DFT results

LiAg2NbSe3S [Cm]
functional: vdW-DF3-opt1
ΔH_mix relative to LiAg2NbSe4 (P-42m) and LiAg2NbS4 (P-42m): -2.365 meV per atom